We ran DFT (PBEsol) on CsGaAsH (P3m1) (remark: doubtful: two programs disagree under PBEsol) and found that its average high-frequency dielectric constant is 8.612 and its direction-averaged n(0) is 2.935.
When Cs3RbAu2As2 (Pm) (on the lattice of Cs3RbAu2Sb2) is calculated with r2SCAN meta-GGA (remark: doubtful), the average high-frequency dielectric constant is 6.133 and the direction-averaged n(0) is 2.477.
When CsRb<sub>2</sub>InBr<sub>3</sub>Cl (Pm, No. 6) (+0.8% isotropic strain within the (001) plane) is calculated with r2SCAN meta-GGA, the average high-frequency dielectric constant is 2.831 and the direction-averaged n(0) is 1.683.
We ran DFT (PBEsol) on MgCdZnO<sub>3</sub> (Imm2, No. 44) (remark: doubtful) and found that its average high-frequency dielectric constant is 4.988, its orientation-averaged phonon thermal conductivity at 300 K is 17.25 W/(m·K), its lattice thermal conductivity (κ<sub>xx</sub> + κ<sub>yy</sub> + κ<sub>zz</sub>)/3 at 300 K with one isotope per element is 18.21 W/(m·K) and its direction-averaged n(0) is 2.233.
We ran DFT (PBEsol) on Zn<sub>3</sub>Al<sub>2</sub>Se<sub>6</sub> (R3, No. 146) and found that its average high-frequency dielectric constant is 6.713, its direction-averaged n(0) is 2.591 and its birefringence (n<sub>e</sub> − n<sub>o</sub>) is 0.039.
When In<sub>3</sub>GaTeS<sub>3</sub> (Pm, No. 6) is calculated with r2SCAN+D3(BJ), the average high-frequency dielectric constant is 9.230 and the direction-averaged n(0) is 3.038.
We ran HLE16 on Li<sub>2</sub>PbGeS<sub>4</sub> (I-42m, No. 121) (under uniaxial strain of +2.4% in the [001] direction, other dimensions fixed) and found that its average high-frequency dielectric constant is 5.512, its direction-averaged n(0) is 2.348 and its birefringence (n<sub>e</sub> − n<sub>o</sub>) is -0.017.
We ran r2SCAN+D3(BJ) on Sc<sub>2</sub>AsPSe<sub>8</sub> (C2, No. 5) (remark: doubtful) and found that its average high-frequency dielectric constant is 10.25 and its direction-averaged n(0) is 3.202.